Calculated properties

At the PBEsol level, Ca6Cu6As3PSb2 [P-6] shows an alloy formation enthalpy from the P-62m parent compounds Ca3Cu3As2Sb and Ca3Cu3P2Sb of 0.267 meV per atom.